When Hf3TiO8 (space group Amm2) is calculated with PBEsol, the calculated band gap is 2.8 eV.

When LuAl3C3 (space group P63/mmc) is calculated with HSE06, the calculated band gap is 0.7 eV.